First-principles data

- alpha-alumina in No. 167, O-site N complexed with the H interstitial, q = -1, S = 1/2, approximately C1 symmetry: r2SCAN on HSE06 geometries (remark: this charge is never the stable one) net spin on all the Al atoms 0.01 electrons, net spin on all the H atoms 0.66 electrons, net spin on all the N atoms 0.00 electrons, net spin on all the O atoms 0.33 electrons